DFT results

Formula, Symmetry, Case, Functional, Remark, CBM effective mass [m_e]
Ga4BNP4, Cm, -, GGA-PBEsol, -, 0.32
cadmium magnesium zinc oxide (CdMgZnO3), Cmc21, -, SCAN+rVV10, -, 0.24
rock-salt YN, Fm-3m, -, HSE, -, 0.23
indium iron tantalum oxide (InFeTa2O8), Cm, -, OFR2, doubtful, 4.78
rubidium potassium vanadium chloride (Rb2KV3Cl18), Imm2, -, r²SCAN, doubtful, 1.92
lithium chromium bromide (LiCrBr4), P2/m, -, HISS, doubtful, 1.05
Ga2SeS, P2/m, "atomically thin sheet, 2 layers thick", rVV10, -, 0.16
Ca3GeN3, R-3, -, GGA-PBEsol, -, 0.91